{"formula": "bcc W(110) / one sheet of 2H-MoS2 / bcc W(110) junction", "case": "listed from the bottom up, matched at 6:5:6 surface cells, strained by up to 1.2%, each crystal's close-packed rows turned from the last one's by 19° then 19°, taking the sheet's zigzag rows", "xc": "PBEsol + Landauer transport", "remark": "the same calculation in r2SCAN missed its lab check on sharp joins of pure metals; an idealized interface", "specific resistance [fΩ m²]": 3.03, "average electron reflection coefficient [%]": 72.8, "Landauer conductance per unit area [×10¹⁵ S/m²]": 0.2406}